Calculated properties

[HSE06 ΔSCF on r2SCAN+rVV10 geometries] clean (-111)-oriented monoclinic HfO2 surface, O atom (bonded to C, and to Hf of the surface; O-C 1.27 Å, O-surface Hf 2.17 Å) of intact adsorbed W(CO)6, coverage 0.76 per nm² (remark: its lab check passed, but had no case like this): O 1s core-level binding energy (CLBE, from the surface's pre-adsorption vacuum level, aligned to one measured peak) = 536.49 eV, oxygen 1s core-electron binding energy shift (ΔCEBE) from the same level in the substrate = 1.01 eV
[PBEsol ΔSCF on r2SCAN+rVV10 geometries] OH-terminated α-cristobalite SiO2(101) bearing 4.9 single Si–OH groups per square nanometer, O atom (in GeH3O3; bonded to O and Ge) of the adsorbed product of the step O-GeH3* + O3 → O-GeH2(OOOH)* (earlier: Ge2H6 binds at O-H and loses GeH3 as GeH4; GeH3 = germyl), coverage 0.61 per nm² (remark: its lab check passed, but had no case like this; the product may have lower forms): O 1s core-level binding energy (CLBE, from the surface's pre-adsorption vacuum level, aligned to one measured peak) = 538.71 eV, oxygen 1s core-electron binding energy shift (ΔCEBE) from the same level in the substrate = 0.77 eV
[r2SCAN ΔSCF on r2SCAN+rVV10 geometries] clean (-111)-oriented monoclinic ZrO2 surface, O atom (bonded to C, and to Zr of the surface) of intact adsorbed EtCOOH, coverage 0.75 per nm² (remark: its lab check passed, but had no case like this; at best metastable, as a reacted form is lower; a bond of the surface opens): O 1s core-level binding energy (CLBE, from the surface's pre-adsorption vacuum level, aligned to one measured peak) = 536.17 eV, oxygen 1s core-electron binding energy shift (ΔCEBE) from the same level in the substrate = 1.02 eV, initial-state term of ΔE_B(O 1s) relative to the substrate line = -0.01 eV, relaxation contribution to the O 1s chemical shift with respect to the substrate peak = 1.03 eV